First-principles data

Compound  Symmetry  Theory  Computed least direct gap [eV]
Ti4MgO9  C2/m  HSE  4.05
MgKSb  P4/nmm  HSE  1.87
tarapacaite (CrK2O4)  -  HSE  4.52
sulvanite-type Cu3TaSe4  P-43m  HSE  2.99